Calculated properties

[scalar-relativistic Hartree-Fock] an isolated pair of neutral B and Ar atoms, lowest electronic state found, head-on collision, by centre-of-mass energy (remark: not checked against measurements): r_min(E = 1 eV) = 2.160 Å, r_min(E = 3 eV) = 1.681 Å, r_min(E = 10 eV) = 1.272 Å, r_min(E = 30 eV) = 1.006 Å, r_min(E = 100 eV) = 0.736 Å, r_min(E = 300 eV) = 0.4844 Å
[scalar-relativistic ωB97M-V] an isolated pair of neutral K and Nb atoms, lowest electronic state found, head-on collision, by centre-of-mass energy (remark: not checked against measurements): r_min(E = 1 eV) = 2.193 Å, r_min(E = 3 eV) = 1.931 Å, r_min(E = 10 eV) = 1.643 Å, r_min(E = 30 eV) = 1.368 Å, r_min(E = 100 eV) = 1.062 Å, r_min(E = 300 eV) = 0.812 Å
[scalar-relativistic Hartree-Fock] an isolated pair of neutral Cs and Lu atoms, lowest electronic state found, head-on collision, by centre-of-mass energy (remark: not checked against measurements): r_min(E = 1 eV) = 2.823 Å, r_min(E = 3 eV) = 2.465 Å, r_min(E = 10 eV) = 2.045 Å, r_min(E = 30 eV) = 1.670 Å, r_min(E = 100 eV) = 1.302 Å, r_min(E = 300 eV) = 1.010 Å
[scalar-relativistic Hartree-Fock] isolated Cu⁰–Cs⁰ atom pair, lowest state found, impact parameter b = 0, vs. Ecm (remark: not checked against measurements): r_min(E = 3000 eV) = 0.4591 Å
[scalar-relativistic ωB97M-V] an isolated pair of neutral Cr and Ga atoms, lowest electronic state found, head-on collision, by centre-of-mass energy (remark: not checked against measurements): r_min(E = 1000 eV) = 0.530 Å, r_min(E = 3000 eV) = 0.3741 Å
[scalar-relativistic ωB97M-V] isolated Mn⁰–Ir⁰ atom pair, lowest state found, impact parameter b = 0, vs. Ecm (remark: not checked against measurements): r_min(E = 300 eV) = 0.853 Å, r_min(E = 1000 eV) = 0.643 Å, r_min(E = 3000 eV) = 0.4651 Å
[scalar-relativistic ωB97M-V] isolated He⁰–Au⁰ atom pair, lowest state found, impact parameter b = 0, vs. Ecm (remark: not checked against measurements): r_min(E = 1 eV) = 1.755 Å, r_min(E = 3 eV) = 1.431 Å, r_min(E = 10 eV) = 1.148 Å, r_min(E = 30 eV) = 0.914 Å, r_min(E = 100 eV) = 0.672 Å, r_min(E = 300 eV) = 0.4803 Å
[scalar-relativistic CCSD(T)] isolated Zn⁰–Br⁰ atom pair, lowest state found, impact parameter b = 0, vs. Ecm (remark: not checked against measurements): r_min(E = 1 eV) = 1.792 Å, r_min(E = 3 eV) = 1.691 Å, r_min(E = 10 eV) = 1.507 Å, r_min(E = 30 eV) = 1.284 Å, r_min(E = 100 eV) = 1.019 Å, r_min(E = 300 eV) = 0.804 Å
[scalar-relativistic Hartree-Fock] an isolated pair of neutral Nb and Lu atoms, lowest electronic state found, head-on collision, by centre-of-mass energy (remark: not checked against measurements): r_min(E = 3 eV) = 2.020 Å, r_min(E = 10 eV) = 1.725 Å, r_min(E = 30 eV) = 1.455 Å, r_min(E = 100 eV) = 1.170 Å, r_min(E = 300 eV) = 0.934 Å, r_min(E = 1000 eV) = 0.696 Å
[scalar-relativistic CCSD(T)] isolated Mg⁰–In⁰ atom pair, lowest state found, impact parameter b = 0, vs. Ecm (remark: not checked against measurements): r_min(E = 1 eV) = 2.244 Å, r_min(E = 3 eV) = 1.986 Å, r_min(E = 10 eV) = 1.621 Å, r_min(E = 30 eV) = 1.298 Å, r_min(E = 100 eV) = 1.008 Å, r_min(E = 300 eV) = 0.765 Å
[scalar-relativistic Hartree-Fock] an isolated pair of neutral Ba and Au atoms, lowest electronic state found, head-on collision, by centre-of-mass energy (remark: not checked against measurements): r_min(E = 1 eV) = 2.273 Å, r_min(E = 3 eV) = 2.128 Å, r_min(E = 10 eV) = 1.854 Å, r_min(E = 30 eV) = 1.583 Å, r_min(E = 100 eV) = 1.291 Å, r_min(E = 300 eV) = 1.042 Å
[scalar-relativistic CCSD(T)] isolated Fe⁰–Kr⁰ atom pair, lowest state found, impact parameter b = 0, vs. Ecm (remark: not checked against measurements; less sure, as one determinant describes the pair poorly): r_min(E = 1 eV) = 2.376 Å, r_min(E = 3 eV) = 1.949 Å, r_min(E = 10 eV) = 1.599 Å
[scalar-relativistic CCSD(T)] isolated Mn⁰–Au⁰ atom pair, lowest state found, impact parameter b = 0, vs. Ecm (remark: not checked against measurements): r_min(E = 1 eV) = 1.923 Å, r_min(E = 3 eV) = 1.822 Å, r_min(E = 10 eV) = 1.629 Å, r_min(E = 30 eV) = 1.391 Å, r_min(E = 100 eV) = 1.103 Å
[scalar-relativistic ωB97M-V] isolated He⁰–N⁰ atom pair, lowest state found, impact parameter b = 0, vs. Ecm (remark: not checked against measurements): r_min(E = 1 eV) = 1.641 Å, r_min(E = 3 eV) = 1.324 Å, r_min(E = 10 eV) = 0.738 Å, r_min(E = 30 eV) = 0.547 Å, r_min(E = 100 eV) = 0.3746 Å, r_min(E = 300 eV) = 0.2348 Å
[scalar-relativistic ωB97M-V] isolated Be⁰–Pt⁰ atom pair, lowest state found, impact parameter b = 0, vs. Ecm (remark: not checked against measurements): r_min(E = 300 eV) = 0.588 Å, r_min(E = 1000 eV) = 0.3937 Å, r_min(E = 3000 eV) = 0.2522 Å
[scalar-relativistic ωB97M-V] isolated Ca⁰–La⁰ atom pair, lowest state found, impact parameter b = 0, vs. Ecm (remark: not checked against measurements): r_min(E = 1000 eV) = 0.608 Å, r_min(E = 3000 eV) = 0.4226 Å
[scalar-relativistic ωB97M-V] isolated Xe⁰–Pt⁰ atom pair, lowest state found, impact parameter b = 0, vs. Ecm (remark: not checked against measurements): r_min(E = 300 eV) = 1.031 Å, r_min(E = 1000 eV) = 0.773 Å, r_min(E = 3000 eV) = 0.569 Å
[scalar-relativistic MP2] isolated Fe⁰–Ga⁰ atom pair, lowest state found, impact parameter b = 0, vs. Ecm (remark: not checked against measurements; far from CCSD(T), as second order isn't enough): r_min(E = 10 eV) = 1.464 Å, r_min(E = 30 eV) = 1.229 Å
[scalar-relativistic CCSD(T)] isolated K⁰–Zr⁰ atom pair, lowest state found, impact parameter b = 0, vs. Ecm (remark: not checked against measurements): r_min(E = 1 eV) = 2.346 Å, r_min(E = 3 eV) = 2.039 Å, r_min(E = 10 eV) = 1.708 Å, r_min(E = 30 eV) = 1.404 Å, r_min(E = 100 eV) = 1.077 Å, r_min(E = 300 eV) = 0.815 Å
[scalar-relativistic MP2] an isolated pair of neutral Sc and Os atoms, lowest electronic state found, head-on collision, by centre-of-mass energy (remark: not checked against measurements): r_min(E = 300 eV) = 0.840 Å, r_min(E = 1000 eV) = 0.623 Å
[scalar-relativistic CCSD(T)] isolated Pd⁰–Hf⁰ atom pair, lowest state found, impact parameter b = 0, vs. Ecm (remark: not checked against measurements; lacks spin-orbit coupling, which matters here): r_min(E = 1 eV) = 1.799 Å, r_min(E = 3 eV) = 1.728 Å, r_min(E = 10 eV) = 1.587 Å, r_min(E = 30 eV) = 1.401 Å
[scalar-relativistic ωB97M-V] isolated F⁰–Na⁰ atom pair, lowest state found, impact parameter b = 0, vs. Ecm (remark: not checked against measurements): r_min(E = 1 eV) = 1.345 Å, r_min(E = 3 eV) = 1.292 Å, r_min(E = 10 eV) = 1.170 Å, r_min(E = 30 eV) = 0.978 Å, r_min(E = 100 eV) = 0.673 Å, r_min(E = 300 eV) = 0.4781 Å
[scalar-relativistic ωB97M-V] an isolated pair of neutral Ne and Na atoms, lowest electronic state found, head-on collision, by centre-of-mass energy (remark: not checked against measurements): r_min(E = 1000 eV) = 0.318 Å, r_min(E = 3000 eV) = 0.1859 Å
[scalar-relativistic PBE0] isolated Co⁰–I⁰ atom pair, lowest state found, impact parameter b = 0, vs. Ecm (remark: not checked against measurements): r_min(E = 1000 eV) = 0.623 Å, r_min(E = 3000 eV) = 0.4493 Å
[scalar-relativistic CCSD(T)] isolated Li⁰–Cs⁰ atom pair, lowest state found, impact parameter b = 0, vs. Ecm (remark: not checked against measurements; less sure, as one determinant describes the pair poorly): r_min(E = 1 eV) = 2.253 Å, r_min(E = 3 eV) = 1.876 Å
[scalar-relativistic MP2] isolated system of two neutral technetium atoms, lowest state found, impact parameter b = 0, vs. Ecm (remark: not checked against measurements; far from CCSD(T), as second order isn't enough): r_min(E = 30 eV) = 1.306 Å
[scalar-relativistic PBE0] isolated Co⁰–Tl⁰ atom pair, lowest state found, impact parameter b = 0, vs. Ecm (remark: not checked against measurements): r_min(E = 300 eV) = 0.891 Å, r_min(E = 1000 eV) = 0.661 Å, r_min(E = 3000 eV) = 0.4837 Å
[scalar-relativistic Hartree-Fock] isolated Cr⁰–Sn⁰ atom pair, lowest state found, impact parameter b = 0, vs. Ecm (remark: not checked against measurements): r_min(E = 1000 eV) = 0.611 Å, r_min(E = 3000 eV) = 0.4304 Å
[scalar-relativistic PBE0] isolated Cs⁰–Pb⁰ atom pair, lowest state found, impact parameter b = 0, vs. Ecm (remark: not checked against measurements; lacks spin-orbit coupling, which matters here): r_min(E = 1 eV) = 2.552 Å, r_min(E = 3 eV) = 2.319 Å, r_min(E = 10 eV) = 2.002 Å, r_min(E = 30 eV) = 1.685 Å, r_min(E = 100 eV) = 1.342 Å
[scalar-relativistic PBE0] isolated Re⁰–Au⁰ atom pair, lowest state found, impact parameter b = 0, vs. Ecm (remark: not checked against measurements; lacks spin-orbit coupling, which matters here): r_min(E = 1 eV) = 2.031 Å, r_min(E = 3 eV) = 1.933 Å, r_min(E = 10 eV) = 1.747 Å, r_min(E = 30 eV) = 1.516 Å, r_min(E = 100 eV) = 1.247 Å, r_min(E = 300 eV) = 1.012 Å
[scalar-relativistic r2SCAN] isolated Sb⁰–Bi⁰ atom pair, lowest state found, impact parameter b = 0, vs. Ecm (remark: not checked against measurements): r_min(E = 300 eV) = 1.051 Å, r_min(E = 1000 eV) = 0.787 Å, r_min(E = 3000 eV) = 0.577 Å
[scalar-relativistic PBE0] isolated Rb⁰–Pb⁰ atom pair, lowest state found, impact parameter b = 0, vs. Ecm (remark: not checked against measurements): r_min(E = 300 eV) = 0.983 Å, r_min(E = 1000 eV) = 0.729 Å, r_min(E = 3000 eV) = 0.528 Å